DFT results

HSE06 ΔSCF on r2SCAN+rVV10 geometries gives a C atom (in C6H6N; bonded to H and 2 C; one of 5 alike) of the adsorbed product of the step OH* + aniline → NHPh* + H2O on ZnO(0001) (wurtzite, hydroxylated, 5.6 bridging OH/nm²) (coverage 0.92 per nm²) (remark: the slab has an unscreened polarization field; the slab's own field lowers the top's lines by roughly 0.2 eV against the substrate's; the product may have lower forms) a C 1s core-electron binding energy (CEBE) from the adsorbate-free substrate's vacuum level on a scale anchored to one measured line of 287.50 eV.
r2SCAN ΔSCF on r2SCAN+rVV10 geometries gives a C atom (in C2H4O2; bonded to 3 H and C) of reacted acetic acid (turned into C3H7O2 (with CH3 from the slab, on Si)) on α-cristobalite SiO2(101) with 2.4 OSiMe3 and 2.4 OH per nm² (coverage 0.61 per nm²) (remark: its lab check passed, but had no case like this; one of several forms of this termination; other products may be lower) a C 1s core-electron binding energy (CEBE) from the adsorbate-free substrate's vacuum level on a scale anchored to one measured line of 289.86 eV.